## Mg2HfIn (P4/mmm), neutral Mg vacancy, 32-atom cell, from the pure elements
MACE-MPA-0 (machine-learned potential) results
E_form: 1.35 eV

## antiperovskite HNa3Se
r²SCAN results
Hill shear modulus: 23.79 GPa
isotropic Young's modulus in the Voigt–Reuss–Hill (VRH) scheme: 56.36 GPa
elastic constant C11: 64.08 GPa
elastic constant C12: 12.65 GPa
elastic constant C44: 22.58 GPa
VRH Poisson's ratio: 0.185

## Sn2Te6Ti (P-31m)
mBEEF results
electronic density of states near the Fermi level (within about 0.4 eV): 0.735 states/eV per atom

## Mo3Si3Ti2 (Ibam), (010) facet, 9.7 Å slab
HSE results
theoretical Eg: 0.00 eV